First-principles data

According to DFT (r2SCAN), ThMg3Rh4 [R-3m] has a volume-normalized absorption cross section of a small nanosphere in water (400–700 nm) of 13 μm²/μm³ and a volume-normalized absorption cross section of a small nanosphere in water (700–1350 nm) of 4.5 μm²/μm³.

According to DFT (r2SCAN), Pd8SbTe2 [C2/m] has a Fermi-level DOS including spin-orbit effects of 0.39 per eV per atom.